| Crystal | Case | Theory | Remark | Result |
|---|---|---|---|---|
| near-interfacial nitrogen vacancy in the Si<sub>2</sub>N<sub>2</sub>O/Si(001) system | interface 2, depth 0.7 Å into a-Si<sub>2</sub>N<sub>2</sub>O, 3 silicon neighbors | HSE06 | one site in one model; the defect moves or rebonds away from this site; this method missed its lab check | effective electron correlation energy, U_eff, of the defect in charge state 0 -0.31 eV |
| C vacancy near the interface of SiO2 on 4H-SiC(11-20) | 5.3 Å past interface 2 into 4H-SiC, position bonded to 4 silicon atoms | HSE06 | one site in one model; this method missed its lab check | effective electron correlation energy, U_eff, of the defect in charge state +1 0.05 eV; effective electron correlation energy, U_eff, of the defect in charge state 0 1.22 eV; effective electron correlation energy, U_eff, of the defect in charge state -1 -0.04 eV |
| oxygen vacancy (V_O) close to the interface between amorphous SiO<sub>2</sub> and amorphous InGaZnO<sub>4</sub> (model 2) | distance to interface 2 = 2.1 Å, in a-InGaZnO<sub>4</sub>, nearest neighbors 1 × Ga, 2 × In, 1 × Zn | TASK | one site in one model; not converged with the cell's size; a charge may be bound only by the small cell; a lower structure may be missing; the same calculation in HSE06 missed its lab check | effective electron correlation energy, U_eff, of the defect in charge state +1 -2.09 eV |
| substitutional N at the O site in amorphous InGaZnO<sub>4</sub> quenched at 270 K/ps | O site originally coordinated by three Zn at 1.89, 1.95 and 2.10 Å and one In at 2.17 Å | r²SCAN | a learned potential made the glass; not checked against measurements, and a related check on crystals missed; a single hole may be bound too weakly; one site in one model | effective correlation energy U_eff -0.08 eV |
| silicon vacancy close to the Si(001)/Si<sub>4</sub>O<sub>5</sub>N<sub>2</sub> interface | 8.9 Å from interface 2 into the Si, bonded to 4 Si atoms | HISS | one site in one model; a nearby site is lower; a lower state of another sort isn't counted; the defect moves or rebonds away from this site; a broken-symmetry spin state; the same calculation in HSE06 missed its lab check | effective electron correlation energy, U_eff, of the defect in charge state -1 0.27 eV |
| N_O defect in a-Ga-Zn-O (Ga/Zn = 2/1) | 3-fold O site, pre-defect bonds to Ga of 1.84/1.86/1.87 Å | r²SCAN | a learned potential made the glass; not checked against measurements, and a related check on crystals missed; a single hole may be bound too weakly; one site in one model | effective correlation energy U_eff 0.13 eV |
| N on O's site in amorphous In-Ga-Zn oxide (In:Ga:Zn = 5:1:6) | at an O site originally bonded to Zn at 2.02 Å, Zn at 2.03 Å, In at 2.17 Å, In at 2.19 Å | DD-PBE0 | a learned potential made the glass; not checked against measurements, and a related check on crystals missed; a single hole may be bound too weakly; one site in one model | effective correlation energy U_eff 0.02 eV |
| Ge vacancy close to the interface of a Si<sub>0.5</sub>Ge<sub>0.5</sub> epilayer pseudomorphically strained to Si(001) | in the Si<sub>0.5</sub>Ge<sub>0.5</sub>, 3.5 Å away from interface 1, site bonded to 2 germanium and 2 silicon atoms | r²SCAN | one site in one model; a nearby site is lower; a lower state of another sort isn't counted; the same calculation in HSE06 missed its lab check | effective electron correlation energy, U_eff, of the defect in charge state -1 0.10 eV |
| single O<sub>2</sub> molecule in an interstitial position in amorphous 1:2 In-Zn oxide | at a site beside a void where it rests at charge 0 as a triplet O2 molecule, with O bonded to In at 2.52 Å, In at 2.55 Å, and O bonded to Zn at 2.49 Å | r²SCAN | a learned potential made the glass; not checked against measurements, and a related check on crystals missed; one site in one model; includes a lasting rearrangement of the glass | effective correlation energy U_eff 0.05 eV |
| near-interfacial oxygen vacancy in the GeO<sub>2</sub>/Ge(001) system | interface 2, depth 2.5 Å into a-GeO<sub>2</sub>, 2 germanium neighbors | HSE06 | one site in one model; not converged with the cell's size; this method missed its lab check | effective electron correlation energy, U_eff, of the defect in charge state +1 0.19 eV; effective electron correlation energy, U_eff, of the defect in charge state 0 1.86 eV |
| Ge dangling bond with mixed back-bonding (two Si, one Ge) near SiO<sub>2</sub>-covered relaxed Si<sub>0.25</sub>Ge<sub>0.75</sub>(001) | 1.4 Å deep in Si<sub>0.25</sub>Ge<sub>0.75</sub>, measured from interface 1 | TASK | one site in one model; the same calculation in HSE06 failed its lab check on Si and SiC | effective electron correlation energy, U_eff, of the defect in charge state 0 0.73 eV |
| interstitial H near the interface of amorphous HfO2 on amorphous SiO2 | 3.8 Å into the amorphous HfO2 from interface 1, bonded to 1 O at charge +1, bonded to 3 Hf at charge -1 | r²SCAN | one site in one model; the same calculation in HSE06 missed its lab check | effective electron correlation energy, U_eff, of the defect in charge state 0 -3.93 eV |
| an interstitial O2 molecule in amorphous In-Zn oxide (In:Zn = 1:1) | at a site beside a void where it rests at charge 0 as a triplet O2 molecule, with O bonded to In at 2.60 Å, and O bonded to Zn at 2.29 Å, Zn at 2.40 Å | HSE06 | a learned potential made the glass; not checked against measurements, and a related check on crystals missed; one site in one model; includes a lasting rearrangement of the glass | effective correlation energy U_eff 0.85 eV |
| SiO<sub>2</sub> on Si(001), model 3 | Si dangling bond (backed by three Si, a model of the Pb1 centre) near the interface, at a depth of 1.1 Å in the Si from interface 1 | HSE06 | one site in one model; this method failed its lab check | effective electron correlation energy, U_eff, of the defect in charge state 0 0.96 eV |
| near-interfacial V_O in an amorphous Al<sub>2</sub>O<sub>3</sub>/InGaZnO<sub>4</sub> bilayer, both layers amorphous | distance to interface 2 = 6.6 Å, in a-InGaZnO<sub>4</sub>, nearest neighbors 2 × Ga, 1 × In, 1 × Zn | r²SCAN | one site in one model; includes a wider rearrangement of the stack; not converged with the cell's size; a lower structure may be missing; the same calculation in HSE06 missed its lab check | effective electron correlation energy, U_eff, of the defect in charge state +1 -0.57 eV |
| N_O defect in a-In-Ga-O (In/Ga = 1/1) | oxygen site, original nearest neighbors: Ga 1.81 Å, In 2.05 Å, In 2.21 Å | HSE06 (relaxed in HSE06) | a learned potential made the glass; not checked against measurements, and a related check on crystals missed; one site in one model | effective correlation energy U_eff -0.19 eV |